## ZrAsO4 [Cm]
r2SCAN results
average Bader volume of Zr: 10.3 Å³
average Bader volume of As: 13.3 Å³
average Bader volume of O: 15.9 Å³

## HfS2Cl2 [C2/m, No. 12]
HSE06 results
computed band gap: 2.55 eV